{"formula": "rhombohedral GdSe2Tl", "sg": "R-3m", "case": "(11-20) surface, 8.3 Å slab", "xc": "GGA-PBEsol", "maximum local spin moment [μ_B]": 6.935}
{"formula": "monoclinic AuPdSb2Sn6", "sg": "C2", "xc": "r²SCAN", "minimum distance between any two atoms [Å]": 2.743}
{"formula": "tetragonal Ga5InSb6", "sg": "P-4m2", "case": "cadmium substitutional on gallium (Cd(Ga)) (site 3 of 3), sublattice concentration 1/10", "xc": "HSE", "calculated widest band gap in the vicinity of the Fermi level [eV]": 0.340, "calculated gap between the highest occupied and lowest unoccupied levels [eV]": 0.000}
{"formula": "monoclinic Cd2S5Zn3", "sg": "Cm", "xc": "r2SCAN+D3(BJ)", "mean atomic volume [Å³/atom]": 21.4}
{"formula": "monoclinic S2SbTe3Y6", "sg": "C2/m", "case": "neutral vacant tellurium site (Va(Te)) (site 1 of 2), 36 atoms per supercell, pure elements as reference", "xc": "LDA", "remark": "doubtful: it includes the strain energy of another functional's geometry", "formation enthalpy [eV]": 4.09}
{"formula": "C15 Co2Ti", "sg": "Fd-3m", "xc": "WC", "near-Fermi-level density of states (DOS, window half-width ≈ 0.4 eV) [states/eV per atom]": 1.410}
{"formula": "ScZrSe", "sg": "P4/nmm", "xc": "WC", "remark": "doubtful: it includes the strain energy of another functional's geometry", "E_form [eV/atom]": -1.10}
{"formula": "orthorhombic Cu2GeSe3", "sg": "Cmc2_1", "case": "(100) surface, 11.7 Å slab", "xc": "HSE", "calculated E_g^dir [eV]": 1.373, "experiment": "bulk Cu2GeSe3 (Imm2): band gap = 0.8 eV (thermal gap)"}
{"formula": "trigonal Al4As3In2P3", "sg": "P3m1", "case": "germanium substitutional on indium (Ge(In)) (next to 3 As and 1 P), sublattice concentration 1/8", "xc": "HSE", "remark": "doubtful", "calculated widest band gap in the vicinity of the Fermi level [eV]": 0.823, "total spin magnetic moment of the cell [μ_B]": 0.500, "maximum local spin moment [μ_B]": 0.078}
{"formula": "monoclinic AlAs3BIn", "sg": "Pm", "xc": "HSE", "mean In–neighbor distance (4 nearest neighbors) [Å]": 2.553}
{"formula": "monoclinic Ca2MnO6Ta", "sg": "P2_1/m", "case": "neutral vacant tantalum site (Va(Ta)), 40 atoms per supercell, pure elements as reference", "xc": "r2SCAN+rVV10", "remark": "doubtful: it includes the strain energy of another functional's geometry", "formation enthalpy [eV]": 11.17}
{"formula": "Si", "sg": "P21/m", "case": "C substituting for Si (site 6 of 9), 1 in 36", "xc": "r²SCAN", "lattice parameter along the a axis [Å]": 6.553, "cell parameter along the b axis [Å]": 3.806, "lattice parameter c [Å]": 14.63, "average distance from the impurity site to the 4 nearest atoms [Å]": 2.038, "relative variation of the volume per atom [%]": -3.302}
{"formula": "Pb2Sn3HgTe6", "sg": "P-1", "case": "neutral Sn-on-Te antisite (next to 2 Hg, 1 Pb and 3 Sn), 36-atom cell, from the pure elements", "xc": "r2SCAN+rVV10", "remark": "doubtful: it includes the strain energy of another functional's geometry", "formation enthalpy [eV]": 0.84}
{"formula": "CdHgGeSiP4", "sg": "I-4", "xc": "LDA", "Cd2GeSiP4–Hg2GeSiP4 mixing energy (I-4 endmembers as reference) [meV per atom]": -0.101, "m_h* (harmonic average over directions) [mₑ]": 0.237, "modulus of rigidity (Hill average) [GPa]": 42.48, "Young's modulus (Voigt–Reuss–Hill average) [GPa]": 109.6, "single-crystal elastic constant C11 [GPa]": 128.6, "single-crystal elastic constant C12 [GPa]": 68.66}
{"formula": "orthorhombic GeIrSr2", "sg": "Amm2", "xc": "GGA-PBEsol", "lattice parameter along the a axis [Å]": 4.298, "cell parameter along the b axis [Å]": 4.690, "lattice parameter c [Å]": 10.80}
{"formula": "LiAgMoO4", "sg": "I-4", "case": "(100) surface, 7.6 Å film", "xc": "HSE", "calculated bandgap energy [eV]": 4.39}
{"formula": "orthorhombic Hf3In2PdPt2Zn", "sg": "Amm2", "case": "(010) surface, 6.4 Å slab", "xc": "r²SCAN", "near-Fermi-level density of states (DOS, window half-width ≈ 0.2 eV) [states/eV per atom]": 0.996}
{"formula": "LaTaN2O", "sg": "Fmm2", "case": "As substituting for N (6-fold site), 1 in 16", "xc": "r2SCAN+SOC", "remark": "doubtful: it includes the strain energy of another functional's geometry", "ΔE_sub [eV]": 3.81}
{"formula": "trigonal Al2Mg2S3Te2", "sg": "P-3m1", "case": "ultrathin sheet, 2 ML", "xc": "rVV10", "ionization potential (IP) [eV]": 5.38}
{"formula": "orthorhombic Mo6NbTi", "sg": "Amm2", "case": "neutral vacant molybdenum site (Va(Mo)) (site 4 of 4), 32-atom host supercell", "xc": "GGA-PBEsol", "near-Fermi-level density of states (DOS, window half-width ≈ 0.4 eV) [states/eV per atom]": 0.717}
{"formula": "rhombohedral GdO2Rb", "sg": "R-3m", "case": "(11-20) surface, 5.3 Å slab", "xc": "PBEsol+SOC", "ionization potential (IP) [eV]": 2.85}
{"formula": "hexagonal Ca2Sb3Sr3", "sg": "P6_3/mcm", "case": "neutral strontium antisite on the calcium site (Sr(Ca)), 32 atoms per supercell, pure elements as reference", "xc": "HSE", "remark": "doubtful: it includes the strain energy of another functional's geometry", "formation enthalpy [eV]": -0.07}
{"formula": "Al2MgO4 spinel", "sg": "Fd-3m", "xc": "GGA-PBEsol", "modulus of rigidity (Hill average) [GPa]": 98.42, "Young's modulus (Voigt–Reuss–Hill average) [GPa]": 252.2, "single-crystal elastic constant C11 [GPa]": 267.9, "single-crystal elastic constant C12 [GPa]": 154.1, "single-crystal elastic constant C44 [GPa]": 142.0, "VRH Poisson's ratio": 0.281, "experiment": "shear modulus = 108.3 GPa (spinel, 298 K), Young's modulus = 275 GPa (spinel), C11 = 282.9 GPa (spinel, single crystal, 298 K, adiabatic, synthetic crystal, ultrasonic pulse-echo-overlap), C12 = 154 GPa (spinel, single crystal, 298 K, adiabatic), C44 = 154.8 GPa (spinel, single crystal, 298 K, adiabatic, synthetic crystal, ultrasonic pulse-echo-overlap), Poisson's ratio = 0.26 (spinel, polycrystal, 293 K)"}
{"formula": "SbTeCl", "sg": "P3m1", "case": "neutral Cl vacancy, 27-atom cell", "xc": "vdW-DF-C09", "calculated widest band gap in the vicinity of the Fermi level [eV]": 0.273, "calculated gap between the highest occupied and lowest unoccupied levels [eV]": 0.000}